According to r²SCAN+rVV10, α-Li₂O(111)/cubic GaN(111)A has a work of separation of 2.69 J/m^2, a shortest interatomic distance across the interface of 1.86 angstrom and an interfacial dipole energy of -2.25 eV. According to r²SCAN+rVV10, cubic Ba₃SnO(110)/monoclinic CuAl(11-2) has a work of separation of 1.14 J/m^2, a shortest interatomic distance across the interface of 2.77 angstrom and a contact potential difference (CPD) of -2.51 eV. At the r2SCAN level, Lu3Si5 on Si(111) shows a specific interfacial energy of 0.314 J/m^2. According to r²SCAN+rVV10 with HSE06 band edges, P4/nmm WO3(001) on Pm-3m SrMnO3(100) has a VBO (WO₃ relative to SrMnO₃) of -0.572 eV and a CBO (WO₃ relative to SrMnO₃) of -0.859 eV.